Simulation summary

NaLiClI [P4/mmm]
functional: HSE06@PBE
theoretical direct gap Eg,dir: 5.631 eV

PtCu [P3m1]
functional: LDA
N(E) within ~0.2 eV of EF: 0.530 states/eV per atom

ordered Si2.5Sn0.5C2 [R3m]
functional: LDA
N(E) within ~0.2 eV of EF: 0.229 states/eV per atom

HfTi2Ni2Si3 [Pm]
functional: PET-OMat-S (machine-learned potential)
remark: without LO-TO splitting
ω_max(Γ): 469 cm-1

GeSi2O6 [C222], -1% equibiaxial strain in (001)
functional: HSE06@PBE
theoretical electronic band gap: 6.7 eV

ReMoTe4, freestanding sheet
functional: PBEsol
N(E) within ~0.2 eV of EF: 0.357 states/eV per atom
mean in-plane stiffness (2D Young's modulus): 78.73 N/m

AuO2 [Fm-3m]
functional: LDA
remark: doubtful: it includes the strain energy of another functional's geometry
ΔE relative to Fd-3m: 96.75 meV per atom

SnSiSe4 [Fmm2]
functional: PBE
formation energy from the elements: -0.3 eV per atom

Ga2AlN3 [P3m1], ε_biax = +1.5% in the (0001) plane, all other strains zero
functional: PBE
conduction-band effective mass: 0.20 m_e

Sc2Ge2Se5 [P-3m1]
functional: LDA
bulk modulus B: 45 GPa

NaLaTi2O6 [Imm2]
functional: PBE+U
remark: doubtful: it includes the strain energy of another functional's geometry
ΔE relative to P4/mmm: 12.03 meV per atom

Li2Ag2Sn2Sb3As [Fmm2], -2.4% equibiaxial strain in (100)
functional: PBE
theoretical electronic band gap: 0.0 eV

YCd2Ge2 [P-3m1]
functional: PET-MAD-S 1.6 (machine-learned potential)
Hill shear modulus: 30.29 GPa
E_VRH: 78.67 GPa
elastic stiffness coefficient c11: 118.0 GPa
elastic stiffness coefficient c12: 37.39 GPa
elastic stiffness coefficient c13: 41.98 GPa
elastic stiffness coefficient c33: 107.6 GPa

MgZn3O4 [Pmc21], Pmc21 order with 33% unlike pairs
functional: RPBE
remark: doubtful: it includes the strain energy of another functional's geometry
energy difference ΔE with respect to the Pmn21 ordered configuration: -1.193 meV per atom

MgZnSi2N4 [Pc], ε_biax = +2% in the (001) plane, all other strains zero
functional: PBE
hole effective mass (harmonic mean over directions): 1.201 m_e
average of the two in-plane principal stresses (tension taken as positive): 7.960 GPa

BaSrSn2S6 [P-6m2]
functional: MACE-MPA-0 (machine-learned potential)
average volume per atom: 26 Å3/atom

ordered Ga0.5Al0.5P [P3m1]
functional: LDA
conduction-band effective mass: 0.33 m_e

WAg [Cmme]
functional: PBEsol
N(E) within ~0.2 eV of EF: 0.488 states/eV per atom
mean Fermi speed: 5.657 10⁵ m/s
Drude ħω_p (rms average over x, y and z): 5.732 eV
⟨ρλ⟩ (orientational average): 10.61 10⁻¹⁶ Ω m²

Sn4C3Ge [P3m1]
functional: PET-MAD-S 1.6 (machine-learned potential)
average volume per atom: 19 Å3/atom

ordered Ge0.2Si0.8C [P3m1]
functional: r2SCAN
theoretical direct gap Eg,dir: 3.266 eV

Ni7Al2Sn2 [P-6m2]
functional: PBE
ρ_calc: 7.766 g cm⁻³
mean nearest-neighbor separation: 2.425 angstrom
lattice parameter a: 4.166 angstrom
cell parameter along the c axis: 9.988 angstrom
⟨d⟩ from the Sn site to its 10 NNs: 2.639 angstrom

KPb2PCl2 [P-6m2]
functional: r2SCAN
elastic stiffness coefficient c13: 22.92 GPa
elastic stiffness coefficient c33: 67.41 GPa
elastic stiffness coefficient c44: 19.14 GPa

ordered Sn0.5Ge0.5S2 [P-3m1]
functional: optB86b-vdW
conduction-band effective mass: 0.41 m_e

Ba4ZrMn3O12 [R-3m]
functional: PBE+U
average volume per atom: 14 Å3/atom